Calculated properties

| compound | system | method | remark | result |
|---|---|---|---|---|
| bare Mo(110) slab | reaction MoOCl4 → MoOCl3* + Cl* at a full inhibitor layer of butanal (bound by butanal → C4H7O* + ½ H2; 5.9 per nm²), 1.54 nm² cell | optB88-vdW//r2SCAN+rVV10 | not checked against measurements; the inhibitors move aside, over an unknown barrier | reaction energy before product desorption, relative to the separated reactants -0.92 eV |
| otherwise H-covered Si(001) with a (2×1) reconstruction | reaction F* + H* → HF(g) (recombinative desorption) at neighbouring atoms of two dimers in one row (Ge-F and Ge-H), 2.36 nm² cell | HSE06-D3(BJ)//r2SCAN+rVV10 with a ωB97M-V cluster correction | not checked against measurements; a state with two lone dangling bonds may have a lower, spin-polarized form | reaction energy with products still adsorbed 1.78 eV |
| SiN_ads → N_ads + Si_ads on the (111) surface of rhodium | - | RPBE//rev-vdW-DF2 | not checked against measurements | surface reaction energy ΔE, each adsorbate in its own cell -0.48 eV |
| bare W(110) slab | reaction Si(nPr)(OMe)3 → C6H15O3Si* + H* (by C-H scission; Si(nPr)(OMe)3 = trimethoxy(propyl)silane), 1.13 nm² cell | rev-vdW-DF2//r2SCAN+rVV10 | not checked against measurements; other bonds change too | reaction energy from the separated reactants to the adsorbed products, with the surface annealed -2.91 eV |
| otherwise clean Si(001)-2×1 | reaction AsH* → As* + H* (decomposition of an adsorbed fragment; the group's H moves to a surface Si atom that is two bonds from its site) bridging the two atoms of one dimer (Si and Si), 2.36 nm² cell | rev-vdW-DF2//r2SCAN+rVV10 | not checked against measurements; its electronic state is in doubt; the path was followed in a higher electronic state | reaction energy (ΔE_rxn) -0.06 eV |
| COOH(ads) → CO(ads) + OH(ads) on γ-TiAl(110) with Al termination | - | RPBE//rev-vdW-DF2 | not checked against measurements | surface reaction energy ΔE, each adsorbate in its own cell -1.40 eV |
| elementary step C2H6_ad → 2 CH3_ad on Si-terminated NbSi2(10-12) | - | optB88-vdW//rev-vdW-DF2 | not checked against measurements | surface reaction energy ΔE, each adsorbate in its own cell -0.57 eV |
| the reaction CH2CCH* → CHCCH* + H* on Si-terminated IrSi(011) (axes b < a < c) | - | RPBE//rev-vdW-DF2 | not checked against measurements | surface reaction energy ΔE, each adsorbate in its own cell 0.30 eV |